(010) TaMo surface (Cmmm, orthorhombic), 14.0 Å thick
functional: GGA-PBE
average nearest-neighbor distance: 2.748 Å
slab thickness between the outermost nuclei: 11.64 Å
separation of the closest pair of atoms: 2.712 Å

molybdenum ditelluride, As_Te center in a sheet, doped with 4.17% arsenic
functional: GGA-PBEsol
remark: doubtful
work function Φ: 4.92 eV

Ga4N3P (P3m1, trigonal), V_N× center (site 2 of 3), 32 atoms per supercell, pure elements as reference
functional: GGA-PBE
defect formation enthalpy ΔHf: 2.95 eV

(110) HfNiSi surface (F-43m, cubic), 4.0 Å thick
functional: GGA-PBEsol
electron affinity: 3.74 eV

(001) bcc tantalum surface, 6.6 Å thick
functional: GGA-PBE
work function Φ: 3.87 eV
measured: work function = 4.15 eV (single crystal, (001) face)

(11-20) hcp thallium surface, 6.9 Å thick
functional: WC
remark: doubtful
density of states within about 0.2 eV of the Fermi energy: 0.429 states/eV per atom

(110) TiTaRu2 surface (P4/mmm, tetragonal), 4.3 Å thick
functional: WC
remark: doubtful: it includes the strain energy of another functional's geometry
surface energy: 2.56 J/m^2

ZrSiC2 (P3m1), As substituting for C (site 6 of 6), 1 in 18
functional: GGA-PBE
remark: doubtful: the moment doesn't fit the electron count, so bands are partly filled on this k-mesh
net spin magnetization integrated over the cell: 0.620 μ_B
maximum local spin moment: 0.111 μ_B

WMo2S4Se2 (P3m1, trigonal), As_Se center (next to 3 Mo), site fraction 1/8
functional: rev-vdW-DF2
a: 3.225 Å
cell length c: 18.51 Å
⟨d⟩ from the doped site to its 3 NNs: 2.549 Å
atomic volume change ΔΩ/Ω0: -0.930 %

epsilon-indium monoselenide, two-dimensional (2D) nanosheet, 3L
functional: PBE+D3(BJ)
cleaving energy: 0.31 J/m^2

ZrTiSi4 (F222, orthorhombic)
functional: GGA-PBEsol
density of states within about 0.4 eV of the Fermi energy: 0.350 states/eV per atom

Ti2Mo2CN (Imm2, orthorhombic)
functional: r²SCAN
calculated energy gap: 0.00 eV

GeSi3H, two-dimensional (2D) nanosheet, outermost H replaced by Br
functional: HSE06@PBE
calculated energy gap: 1.07 eV

MgCdTeSe (I2_12_12_1, orthorhombic)
functional: HSE
remark: doubtful: it includes the strain energy of another functional's geometry
ΔE_mix vs. I-42d MgCdTe2 and I-42d MgCdSe2: 16.18 meV per atom

(001) lithium nitride hydride surface (I4_1/a, tetragonal), 4.9 Å thick
functional: DFT-LDA
electron affinity: 1.64 eV

VF4, O substituting for F (1-fold site) in a sheet, 6.25% O
functional: PBE+U
remark: doubtful
E_vac − E_VBM: 9.16 eV